Computed values

Compound  Symmetry  Case  Functional  Remark  Mean electron mass [electron masses]  lab value
Na$_2$SiAsP  Ima2, #46  -  mTASK  -  0.79  -
Ga4Se3S  P63mc  +2.4% uniaxial strain along [1-100], other dimensions held  rev-vdW-DF2  -  0.11  -
C5H5ClIAs  P21/m  -  TASK  doubtful  1.71  -
Cs$_2$SnClBr$_5$  I4mm, #107  -  r2SCAN meta-GGA  -  0.44  -
K$_2$CaCd$_2$Te$_4$  C2/m, #12  -  r2SCAN meta-GGA  -  0.25  -
Sn$_3$SiS$_4$Se$_4$  P2/m, #10  -0.75% biaxial strain in the (100) plane  rev-vdW-DF2  -  0.34  -
niobium pentoxide (Nb$_2$O$_5$)  P$\bar{1}$, #2  at 4 GPa  AK13  -  1.23  Nb2O5 (α): electron mass = 4 m_e (oxygen-deficient, n-type, Seebeck effect)
Ba$_4$Zr$_3$O$_{10}$  I4/mmm, #139  at 4 GPa  DFT (PBEsol)  -  0.50  -